DFT results

| crystal | theory | result |
|---|---|---|
| CoSi2 on Si, type B, doped to 3 × 10²⁰ cm⁻³ | LDA | electron injection barrier 0.381 eV; work of separation W_sep 3.24 J/m^2; depth of the electron chemical potential in the slab's own bands 0.00 eV; log10 specific contact resistivity, p-type -9.08 Ω cm² |
| NiSi2 on Si, type B, Pt first, doped to 3 × 10²⁰ cm⁻³ | PBEsol interface lineup with HSE06 bulk band edges including spin-orbit coupling | electron injection barrier 0.679 eV |